Simulation summary

Calculations on the reaction RuO4 → RuO3* + O* at a full inhibitor layer of butyl(dimethylamino)dimethylsilane (bound by SiMe2(nBu)(NMe2) → SiC8H20N* + ½ H2; 1.3 per nm²) on clean (111) surface of copper (lateral cell area: 1.48 nm²) with r2SCAN+rVV10 yield a Bader charge on the reacting Ru atom in the transition state of 1.48 e and a Bader charge on the reacting O atom in the transition state of -1.03 e.

Calculations on the reaction Ru(EtCp)2 → C14H17Ru* + H* (by C-H scission; Ru(EtCp)2 = bis(ethylcyclopentadienyl)ruthenium) at a full inhibitor layer of (tert-butyl)(dimethylamino)dimethylsilane (bound by SiMe2(tBu)(NMe2) → SiC8H20N* + ½ H2; 1.9 per nm²), less one molecule per cell, on clean (0001) surface of ruthenium (lateral cell area: 1.57 nm²) with r2SCAN+rVV10 (remark: an unconfirmed saddle; the inhibitors move aside, over an unknown barrier) yield a Bader charge on the reacting Ru atom in the transition state of 0.13 e, a Bader charge on the reacting C atom in the transition state of -0.30 e and a Bader charge on the reacting H atom in the transition state of -0.06 e.